Calculated properties

(0001)-oriented hexagonal La2O3 with a hydroxyl-terminated surface carrying 10.0 OH sites per nm², reaction [C4H9S]* + Hf(NMe2)4 → NMe2* + [C4H9S]Hf(NMe2)3 (Hf(NMe2)4 = tetrakis(dimethylamido)hafnium) at a full inhibitor layer of butanethiol (bound by BuSH + OH* → C4H9S* + H2O; 5.8 per nm²), less one molecule per cell,, 1.20 nm² supercell
functional: rev-vdW-DF2//r2SCAN+rVV10
remark: not checked against measurements; from a constrained structure, not a true saddle; other bonds change too; the slab has a lower form; the surface has many forms, and lower ones may exist
ETS relative to the separated reactants: 3.93 eV
activation energy Ea referenced to the adsorbed state: 4.55 eV

amorphous SiO2 film surface with an areal OH density of 4.1/nm², reaction O-[C3H9Si]* + Y(MeCp)3 → O-Y(MeCp)2* + [C3H9Si]MeCp (Y(MeCp)3 = tris(methylcyclopentadienyl)yttrium) at a full inhibitor layer of (dimethylamino)trimethylsilane (bound by SiMe3(NMe2) + H* → SiC3H9* + C2H7N; 2.8 per nm²), less one molecule per cell,, 1.45 nm² supercell
functional: HSE06-D3(BJ)//r2SCAN+rVV10
remark: not checked against measurements; a higher saddle may lie on the way; from a constrained structure, not a true saddle; one patch of a glass that a learned potential made; the slab has a lower form
ETS relative to the separated reactants: 2.62 eV
activation energy Ea referenced to the adsorbed state: 3.65 eV

bare Ru(0001) slab, reaction [C8H17S]* + HfCl4 → Cl* + [C8H17S]HfCl3 at a full inhibitor layer of 1-octanethiol (bound by OctSH → C8H17S* + ½ H2; 5.7 per nm²), less one molecule per cell,, 1.57 nm² supercell
functional: r2SCAN+rVV10
remark: not checked against measurements; from a constrained structure, not a true saddle; the products lie above the transition state; the reference layer relaxed to a lower form; the top may be a constrained point on the way into the layer
ETS relative to the separated reactants: 0.66 eV

amorphous HfO2 film surface with an areal OH density of 6.7/nm², reaction O-[C3H9Si]* + Hf(NO3)4 → O-Hf(NO3)3* + [C3H9Si]NO3 at a full inhibitor layer of (dimethylamino)trimethylsilane (bound by SiMe3(NMe2) + H* → SiC3H9* + C2H7N; 2.5 per nm²), less one molecule per cell,, 1.19 nm² supercell
functional: rev-vdW-DF2//r2SCAN+rVV10
remark: not checked against measurements; one patch of a glass that a learned potential made
ETS relative to the separated reactants: 0.20 eV
activation energy Ea referenced to the adsorbed state: 1.85 eV
reaction energy with the products still adsorbed, referenced to the separated reactants: -0.36 eV
E(separated products) − E(separated reactants): 0.04 eV